First-principles data

Calculations on a Ga atom (bonded to 4 O at 1.81 to 1.91 Å) (the higher in coupling of 2 such) in amorphous indium gallium oxide with an atomic In:Ga ratio of 1:2 (no defects, quench #4) with LAK on r2SCAN geometries (remark: such values missed their lab check; a learned potential made the glass) yield a ⁷¹Ga C_Q of 18.9 MHz.